{"formula": "diffusion of the pair of substitutional Ru and a vacancy on Al sites along the Σ5 (310)[001] symmetric tilt grain boundary in CsCl-type RhAl", "xc": "DFT (r2SCAN)", "remark": "not checked against measurements; not relaxed in its magnetic state", "defect formation energy at the boundary minus that of the same defect in bulk RhAl [eV]": -1.37}